Simulation summary

Task: estimate the HSE06 on r2SCAN geometries result for an In atom (bonded to 5 O at 2.09 to 2.20 Å) in InGaZnO4 (amorphous, low density, 5.24 g/cm³) (defect-free, quenched sample 5) (remark: such values missed their lab check, which had only other elements; a learned potential made the glass).
Answer: quadrupole coupling C_Q of ¹¹⁵In -237 MHz